Calculated properties

Task: estimate the r2SCAN+rVV10 result for Sn4Zn4S7Se in P3m1.
Answer: cell volume per atom 25.8 Å3/atom